Computed values

With r2SCAN+U, we obtain for FeLiO4Si [Pc, monoclinic] a shear modulus G of 30 GPa and an elastic modulus of 78 GPa.
With r²SCAN, we obtain for In3LaS6 [P21/m, monoclinic] a shear modulus G of 28 GPa and an elastic modulus of 74 GPa.